rhombohedral HfWZr2C4 [R-3m] by PET-MAD-S 1.6 (machine-learned potential) -> volume 12 Å³ per atom